Computed values

* Co3Pd3In2Sb2 (Pmm2): PBEsol density 9.569 g/cm³, mean distance to the nearest neighbour 2.546 Å, lattice constant a 4.220 Å, lattice constant b 5.326 Å, lattice constant c 7.484 Å, mean distance from the Sb site to its 9 nearest neighbours 2.690 Å